Computed values

Within DFT (PBEsol), monoclinic Ge1 N4 Si2 (Cc, monoclinic) (biaxial ε_∥ = -2.25%, (001) plane) is found to have an E_strain of 17.05 meV atom⁻¹ and an average in-plane normal stress (+ tensile, − compressive) of -12.08 GPa.